First-principles data

According to WC, InAgO (P4/mmm) has an average volume per atom of 17.1 Å³ per atom.
At the vdW-DF-cx level, Heusler Fe₂SnTi (No. 225) (remark: doubtful: the pseudopotential, basis or grid may have caused an error; without LO-TO splitting) shows a highest optical phonon frequency at Γ of 287 cm^-1.